First-principles data

Au₃PtCa (space group Cmcm, orthorhombic)
functional: r²SCAN
mean Bader basin volume (Ca): 13.6 Å³
mean Bader basin volume (Pt): 20.0 Å³
mean Bader basin volume (Au): 22.5 Å³

NiSr₃Ba (space group Pm3̄m, cubic)
functional: r²SCAN
volume: 45 Å³/atom

Li8CdGa2 (space group R-3m)
functional: r²SCAN
electrons per atom (filled shells, Cd 4d): 10
band centre from the Fermi level (filled shells, Cd 4d): -9.02 eV
electrons per atom (filled shells, Ga 4s): 1.4
band centre from the Fermi level (filled shells, Ga 4s): -5.93 eV
electrons per atom (filled shells, Ga 4p): 3.0
band centre from the Fermi level (filled shells, Ga 4p): -1.58 eV

Ba6Te3SCl2 (space group C2/m)
functional: r2SCAN+rVV10
states at the Fermi level: 0.37 per eV per atom

In₅RhLa₃ (space group P6̄2m, hexagonal)
functional: r²SCAN
reflectance (450 nm): 53 %
reflectance (550 nm): 52 %
reflectance (633 nm): 55 %
reflectance (650 nm): 56 %

Tc₂Ba₄Na₂O₁₁ (space group Amm2, orthorhombic)
functional: r²SCAN
field gradient Vzz (Ba): 7.39 ×10²¹ V/m²
field gradient's asymmetry (Ba): 0.76
quadrupole coupling size (Ba): 42.1 MHz
highest NQR line (Ba): 23.0 MHz

6H-Ir₂Ba₃LiO₉
functional: r²SCAN
mean Bader basin volume (Li): 3.0 Å³
mean Bader basin volume (Ba): 22.2 Å³
mean Bader basin volume (Ir): 10.8 Å³
mean Bader basin volume (O): 12.9 Å³

Pa₂Tl₃NaTe₆ (space group C2/m, monoclinic)
functional: r2SCAN+rVV10
net moment: 0.0 μB/atom

Rh₄RuTa₅ (space group P4/mmm, tetragonal)
functional: r²SCAN
states at the Fermi level: 0.81 per eV per atom

Fe₂BiCeO₆ (space group Pc, monoclinic)
functional: r2SCAN+U shifted to the HSE06 gap
calculated onset above band gap: 0.16 eV
onset of direct absorption at 10 per μm: 4.30 eV
direct absorption at 589 nm: 0.00 per μm
efficiency of an ideal solar cell 0.5 μm thick by direct absorption: 6.0 %

Ru₅Sc₆ (space group Immm, orthorhombic)
functional: r²SCAN
states at the Fermi level: 0.60 per eV per atom

V₄NbN₂ (space group C2/m, monoclinic)
functional: r²SCAN
quadrupole coupling size (N): 0.277 MHz
highest NQR line (N): 0.246 MHz

EuNaS₂ (space group R3̄m, rhombohedral)
functional: r²SCAN
interband ε2 (0.5 eV): 4.0
interband ε2 (0.75 eV): 3.8
interband ε2 (1 eV): 3.1
interband ε2 (1.25 eV): 3.9
interband ε2 (1.5 eV): 2.3
interband ε2 (2 eV): 2.4

Al₃RuZr₂ (space group P6₃/mmc, hexagonal)
functional: r²SCAN
plasma frequency: 2.97 eV
rms Fermi velocity: 3.19 ×10⁵ m/s
resistivity times mean free path: 20.0 ×10⁻¹⁶ Ω m²
lowest plasma frequency: 2.17 eV
highest plasma frequency: 4.13 eV
resistivity times mean free path along best axis: 11.6 ×10⁻¹⁶ Ω m²

Cr₂CeB₆ (space group Immm, orthorhombic)
functional: r²SCAN
field gradient Vzz (Cr): 5.45 ×10²¹ V/m²
field gradient's asymmetry (Cr): 0.49
quadrupole coupling size (Cr): 19.8 MHz
highest NQR line (Cr): 10.3 MHz

SnLa₆As₂Se₃ (space group C2/m, monoclinic)
functional: r2SCAN+rVV10
mean Bader charge (La): 1.60 e
mean Bader charge (Sn): -1.74 e
mean Bader charge (As): -1.77 e
mean Bader charge (Se): -1.43 e

RaS₂O₇ (space group P1̄, triclinic)
functional: r²SCAN
nearest neighbours (S–O): 1.44 Å
nearest neighbours (Ra–O): 2.87 Å

V₂CaO₅ (space group Cmcm, orthorhombic)
functional: r2SCAN+U
energy of formation: -2.7 eV/atom

Y2Ni4RuGe3 (space group P-4m2), 99Ru Mössbauer spectrum
functional: r²SCAN
isomer shift against Ru metal (Ru): -0.13 mm/s
quadrupole coupling (Ru): -0.34 mm/s
field gradient Vzz (Ru): -4.35 ×10²¹ V/m²
field gradient's asymmetry (Ru): 0.00

Sb3AsTe6 (space group P21/m)
functional: r2SCAN+rVV10
elastic constant (C44): 1.7 GPa
elastic constant (C55): 11.5 GPa
elastic constant (C66): 22.0 GPa
elastic constant (C15): 5.6 GPa
elastic constant (C25): 2.5 GPa
elastic constant (C35): -4.7 GPa

InSrCs₂Sb₂ (space group Ibam, orthorhombic)
functional: r2SCAN+rVV10
volume: 42 Å³/atom

Al₂Si₂O₇ (space group C2/m, monoclinic)
functional: r²SCAN
electrons per atom (filled shells, Al 3p): 0.7
band centre from the valence band top (filled shells, Al 3p): -3.89 eV
electrons per atom (filled shells, Si 3p): 0.9
band centre from the valence band top (filled shells, Si 3p): -4.60 eV
electrons per atom (filled shells, O 2p): 5.2
band centre from the valence band top (filled shells, O 2p): -2.78 eV

C16H16 (space group P21/c)
functional: r2SCAN+rVV10
electron mass (along b): 1.3 m_e
electron mass (along c): 2.0 m_e
electron mass (normal to the bc plane): 3.8 m_e

K₂HfAs₂O₈ (space group P3̄, trigonal)
functional: r2SCAN shifted to the HSE06 gap
refractive index at long wavelengths: 1.63
electronic permittivity: 2.67
refractive index at 589 nm: 1.65
birefringence at long wavelengths: 0.003
birefringence at 589 nm: 0.003
Abbe number: 51